Simulation summary

A top Hf atom (originally bonded to 5 F and 1 O) carrying 2 acac (the surface has 2 F fewer) on amorphous HfO₂ (6.7 F nm⁻²) (surface unit cell of 1.19 nm²) was studied in r2SCAN+rVV10 (remark: a state may be metastable; crowded by its periodic images; one patch of a glass that a learned potential made; the surface is metastable, as it has a lower form), where its Bader charge on Hf equals 2.80 e, its total ligand charge by Bader partitioning equals -1.36 e, its displacement of the Hf atom toward the vacuum equals 0.18 Å, its shortest bond length between the Hf atom and the surface equals 1.95 Å and its number of remaining Hf–surface bonds equals 4. A top Hf atom (originally bonded to 6 F) carrying 1 PMe3 on amorphous-state HfF₄ (surface unit cell of 1.39 nm²) was studied in r2SCAN+rVV10 (remark: one site of one small amorphous model), where its Bader charge on Hf equals 2.79 e, its total ligand charge by Bader partitioning equals 0.24 e, its displacement of the Hf atom toward the vacuum equals 0.01 Å, its shortest bond length between the Hf atom and the surface equals 2.11 Å and its number of remaining Hf–surface bonds equals 4. A top Hf atom (originally bonded to 6 F) carrying 2 NMe2 (the surface has 2 F fewer) on HfF4(100) (1.52 nm² cell) was studied in r2SCAN+rVV10 (remark: a state may be metastable), where its Bader charge on Hf equals 2.71 e, its total ligand charge by Bader partitioning equals -0.97 e, its displacement of the Hf atom toward the vacuum equals 0.10 Å, its shortest bond length between the Hf atom and the surface equals 2.03 Å and its number of remaining Hf–surface bonds equals 4. A top Hf atom (originally bonded to 6 O) carrying 4 CH3COO (the surface has 4 H on its O atoms) on clean (-111)-oriented slab of monoclinic HfO₂ (surface unit cell of 1.31 nm²) was studied in r2SCAN+rVV10 (remark: a state may be metastable; crowded by its periodic images), where its Bader charge on Hf equals 2.74 e, its total ligand charge by Bader partitioning equals -3.00 e, its displacement of the Hf atom toward the vacuum equals 2.31 Å, its shortest bond length between the Hf atom and the surface equals 1.97 Å and its number of remaining Hf–surface bonds equals 2. Within r²SCAN, a Hf substitutional on Sn in rutile stannic oxide is found to have a Bader charge on Hf for defect charge state q = 0 of 2.77 e. Substitutional Hf in cubic diamond (carbon) was studied in r²SCAN, where its Bader charge on Hf for defect charge state q = +1 equals 1.88 e, its Bader charge on Hf for defect charge state q = 0 equals 1.80 e and its Bader charge on Hf for defect charge state q = -1 equals 1.59 e.